Calculated properties

formula  symmetry  theory  volume [Å^3/atom]
NbMoAs2  P21/m  PET-MAD-S 1.6 (machine-learned potential)  17.2